* SrF2 (Fm-3m), fluorite-type structure, in tension along [111], other stresses relaxed: r2SCAN strain perpendicular to both the pulling direction and [11̄0] at 15% axial extension -3.5 %, strain perpendicular to both the pulling direction and [11̄0] at 17.5% axial extension -3.8 %, strain perpendicular to both the pulling direction and [11̄0] at 20% axial extension -4.1 %
* amorphous In-Ga-Zn-O (In:Ga:Zn = 4:2:3), Zn atom (neighbours O at 1.89, 1.95, 2.03 and 2.06 Å; nearest metal Zn at 2.67 Å; 4.77 Å from the defect) at an O vacancy holding one H (charge 0; as H on metal; the missing O was bonded to 2 In and 1 Zn; nearest metals Zn at 1.8 Å, In at 1.8 Å, In at 3.3 Å, Ga at 3.5 Å and In at 3.5 Å): r2SCAN (remark: a learned potential made the glass; it may ionize in a larger cell; this form is never the stable one in HSE06) s-channel spin population in the atom's projector augmented-wave sphere 0.000 electrons, p-orbital spin population in the atom's PAW sphere 0.001 electrons, d-orbital spin population in the atom's PAW sphere 0.013 electrons
* 2H-MoS2 (P63/mmc), Ti on Mo's site, net spin 0 μB at charge 0 and 1 μB at charge -1: DD-r2SCAN ΔQ in the one-dimensional configuration coordinate diagram (0/-1) 0.25 amu^½ Å, maximum atomic displacement between charge states 0 and -1 0.01 Å
* alpha-Al2O3 (R-3c), Co on Al's site, charge +1, spin 1/2, about C3 symmetry, nucleus: O with 4 Al at 1.83 to 1.98 Å, 3.79 Å from the atom with the most spin, mean of 3 alike: r2SCAN on HSE06 geometries ¹⁷O nuclear quadrupole coupling e²Qq/h 2.21 MHz, site spin magnetisation (Voronoi-cell integration) 0.002 electrons